Simulation summary

## Nb3VN5 (Cm)
TASK results
electronic density of states near the Fermi level (within about 0.4 eV): 0.308 states/eV per atom

## Ta2MoCo9 (P-3m1), neutral Co vacancy (next to 8 Co, 1 Mo and 3 Ta), 36-atom cell
DFT-HSE06 results
electronic density of states near the Fermi level (within about 0.4 eV): 0.427 states/eV per atom

## LaAuSi (P-6m2), substitutional Sr impurity at the La site (SrLa), 1 of 8 replaced
SOGGA results
electronic density of states near the Fermi level (within about 0.4 eV): 0.668 states/eV per atom

## ZrCoPt2 (I4/mmm)
r2SCAN+rVV10 results
electronic density of states near the Fermi level (within about 0.4 eV): 0.465 states/eV per atom
spin polarization near EF: -24.42 %
largest local spin magnetic moment μ_spin: 1.877 Bohr magnetons

## Ta8CdRh23 (P4/mmm)
DFT-PBEsol results
electronic density of states near the Fermi level (within about 0.4 eV): 0.603 states/eV per atom

## Y3AuAl3Si2 (P31m), neutral vacant Au site (VAu), simulation box of 54 atoms
r2SCAN+SOC results
electronic density of states near the Fermi level (within about 0.4 eV): 0.395 states/eV per atom

## C15 TaV2 (Fd-3m), substitutional Ag impurity at the vanadium site (Ag_V), 1 of 16 replaced
DFT-r2SCAN results
electronic density of states near the Fermi level (within about 0.4 eV): 0.785 states/eV per atom

## Co3Ga (Pm-3m)
SCAN results
electronic density of states near the Fermi level (within about 0.4 eV): 1.127 states/eV per atom
spin polarization near EF: -71.80 %
largest local spin magnetic moment μ_spin: 1.587 Bohr magnetons